Calculated properties

A15 Cr₃Pt by r2SCAN+SOC => density of electronic states g(E) within roughly 0.4 eV on either side of the Fermi level 1.322 states/eV per atom
Sc₂₀TaGe₁₁ (space group Amm2) by AM05 => density of electronic states g(E) within roughly 0.4 eV on either side of the Fermi level 0.753 states/eV per atom
Ca₂Pd₃AuAl₄ (space group P4̄m2), Na_Ca, 1 of 8 replaced by r2SCAN => density of electronic states g(E) within roughly 0.4 eV on either side of the Fermi level 0.439 states/eV per atom
Sc2SbTe (space group R-3m), Mo substituting for Sc, 1 in 14 by r2SCAN+SOC => density of electronic states g(E) within roughly 0.4 eV on either side of the Fermi level 0.519 states/eV per atom
Pd₃NiSi₄ (space group Pm), Ge_Si (site 2 of 4), 1 of 16 replaced by optB86b-vdW => density of electronic states g(E) within roughly 0.4 eV on either side of the Fermi level 0.298 states/eV per atom
Zr₂CuAs₄ (space group P4̄m2), neutral Krᵢ, 28 atoms per supercell by HISS => density of electronic states g(E) within roughly 0.4 eV on either side of the Fermi level 0.201 states/eV per atom
SrRhF₆ (space group R3̄m), neutral V_F, 24 atoms per supercell by TASK => density of electronic states g(E) within roughly 0.4 eV on either side of the Fermi level 0.405 states/eV per atom, spin polarization around the Fermi energy -72.73 %, cell spin magnetic moment 2 μ_B, largest single-site spin moment (m_max) 0.661 μ_B
rhombohedral MoB₂ by r2SCAN+SOC => density of electronic states g(E) within roughly 0.4 eV on either side of the Fermi level 0.285 states/eV per atom
Hf2NbS3Te3 (space group P3m1) by optB88-vdW => density of electronic states g(E) within roughly 0.4 eV on either side of the Fermi level 0.425 states/eV per atom
Cu3Au-type TiPt₃, Pb_Pt, 1 of 24 replaced by PBEsol => density of electronic states g(E) within roughly 0.4 eV on either side of the Fermi level 0.926 states/eV per atom
RhGaSb (space group F4̄3m), Si_Sb, 1 of 8 replaced by r2SCAN => density of electronic states g(E) within roughly 0.4 eV on either side of the Fermi level 0.398 states/eV per atom
DyNi₂P₂ (space group I4/mmm), Y_Dy, 1 of 5 replaced by PBEsol+U+SOC => density of electronic states g(E) within roughly 0.4 eV on either side of the Fermi level 0.341 states/eV per atom, cell spin magnetic moment 19.74 μ_B, largest single-site spin moment (m_max) 4.884 μ_B, largest orbital moment magnitude on any atom 2.830 μ_B